DFT results

Within SCAN+rVV10, a neutral Ba monovacancy (6-fold site) in Ba4N2HBr (space group R-3m) (supercell of 32 atoms) is found to have a total spin magnetic moment of the cell of 1.999 μ_B and a largest local magnetic moment (spin contribution) of 0.456 μ_B.
Within Hartree-Fock, a neutral H monovacancy (site 3 of 4) in ZnN2H4Te (space group P2_1) (supercell of 32 atoms) is found to have a total spin magnetic moment of the cell of 1 μ_B.
Sb substituting for Hf (next to 6 Se) in a sheet of Hf3Zr2S4Se6 (1 in 6) was studied in HSE06 (remark: doubtful), where its total spin magnetic moment of the cell equals 0.000 μ_B and its largest local magnetic moment (spin contribution) equals 0.000 μ_B.
Within r²SCAN+rVV10, B substituting for C in NiC4N6 (space group P42/mnm) (1 in 16) is found to have a total spin magnetic moment of the cell of 9 μ_B and a largest local magnetic moment (spin contribution) of 1.743 μ_B.
A neutral Si-on-V antisite in MgVSiO5 (space group Cc) (32-atom cell) was studied in r2SCAN, where its total spin magnetic moment of the cell equals 3 μ_B and its largest local magnetic moment (spin contribution) equals 0.831 μ_B.
Substitutional Cl on the F site (site 1 of 3) in NiBF5 (space group C2/c) (sublattice concentration 1/20) was studied in r2SCAN (remark: not the ground state), where its total spin magnetic moment of the cell equals 8 μ_B and its largest local magnetic moment (spin contribution) equals 1.771 μ_B.
Substitutional Cl on the Se site (site 1 of 2) in Mo2SSe2Te (space group P3m1) (25% Cl substitution) was studied in r²SCAN+rVV10+SOC, where its total spin magnetic moment of the cell equals 0.995 μ_B, its largest local magnetic moment (spin contribution) equals 0.856 μ_B and its max. abs. orbital moment on a single atom equals 0.037 μ_B.
Within r2SCAN, substitutional Pt on the Mn site in MgMn2O4 (space group Fddd) (sublattice concentration 1/8) is found to have a total spin magnetic moment of the cell of 3 μ_B and a largest local magnetic moment (spin contribution) of 3.419 μ_B.
Zr substituting for Sc in Sc3VO6 (space group R-3) (16.7% Zr) was studied in OFR2, where its total spin magnetic moment of the cell equals 5 μ_B and its largest local magnetic moment (spin contribution) equals 2.287 μ_B.
A neutral Ge-on-Ni antisite in NiIn2GeO6 (space group R3) (40-atom cell) was studied in PBEsol, where its total spin magnetic moment of the cell equals 6 μ_B and its largest local magnetic moment (spin contribution) equals 1.547 μ_B.
Substitutional C on the N site in Ba2NH (space group P-3m1) (sublattice concentration 1/9) was studied in r2SCAN, where its total spin magnetic moment of the cell equals 0.999 μ_B.
A neutral N monovacancy (next to 1 Al and 3 Ga) in Ga4Al3N3P4 (space group Cm) (supercell of 42 atoms) was studied in LDA (remark: doubtful), where its total spin magnetic moment of the cell equals 0.001 μ_B and its largest local magnetic moment (spin contribution) equals 0.000 μ_B.
Ag substituting for Sn in cubic BaSnO3 (space group Pm-3m) (1 in 7) was studied in PBEsol, where its total spin magnetic moment of the cell equals 0.997 μ_B and its largest local magnetic moment (spin contribution) equals 0.333 μ_B.
A neutral O monovacancy (site 2 of 2) in Mg2VO3 (space group Immm) (supercell of 48 atoms) was studied in r²SCAN+rVV10, where its total spin magnetic moment of the cell equals 0.000 μ_B and its largest local magnetic moment (spin contribution) equals 2.275 μ_B.
A neutral F vacancy in TlCrF6 (space group R-3) (32-atom cell) was studied in PBEsol, where its total spin magnetic moment of the cell equals 11 μ_B and its largest local magnetic moment (spin contribution) equals 2.615 μ_B.
Sr substituting for La in a sheet of LaTlI (1 in 8) was studied in r²SCAN+D3(BJ) (remark: doubtful: the moment doesn't fit the electron count, so bands are partly filled on this k-mesh), where its total spin magnetic moment of the cell equals 0.514 μ_B and its largest local magnetic moment (spin contribution) equals 0.029 μ_B.
A neutral O monovacancy in LuVNO (space group P4/mmm) (supercell of 32 atoms) was studied in r2SCAN, where its total spin magnetic moment of the cell equals 0.000 μ_B and its largest local magnetic moment (spin contribution) equals 2.401 μ_B.
Within r2SCAN, neutral antisite Cu on the Sn sublattice in a sheet of Cu2SnBr6 (supercell of 36 atoms) is found to have a total spin magnetic moment of the cell of 1 μ_B and a largest local magnetic moment (spin contribution) of 0.525 μ_B.
Within PBE0, a neutral P vacancy (site 2 of 2) in Al4NP2As (space group Cm) (32-atom cell) (remark: doubtful) is found to have a total spin magnetic moment of the cell of 0.500 μ_B and a largest local magnetic moment (spin contribution) of 0.084 μ_B.
A neutral Cu interstitial in CuSO4 (space group Pnma) (48-atom cell) was studied in EV93 (remark: not the ground state; doubtful: the moment doesn't fit the electron count, so bands are partly filled on this k-mesh), where its total spin magnetic moment of the cell equals 5.421 μ_B and its largest local magnetic moment (spin contribution) equals 0.602 μ_B.
Within LDA, substitutional P on the Mg site in MgAl2O4 (space group Cmcm) (16.7% P substitution) is found to have a total spin magnetic moment of the cell of 0.998 μ_B and a largest local magnetic moment (spin contribution) of 0.400 μ_B.
Substitutional Bi on the Ni site in L12 Ni3Fe (space group Pm-3m) (sublattice concentration 1/24) was studied in PBEsol (remark: doubtful), where its total spin magnetic moment of the cell equals 36.86 μ_B.
Within TASK, substitutional Cr on the Zn site in zinc blende ZnS (space group F-43m) (sublattice concentration 1/16) is found to have a total spin magnetic moment of the cell of 4.003 μ_B and a largest local magnetic moment (spin contribution) of 3.854 μ_B.
Within LDA, substitutional Cd on the vanadium site in 1T-VSe2 (sublattice concentration 1/9) (remark: doubtful) is found to have a total spin magnetic moment of the cell of 0.000 μ_B.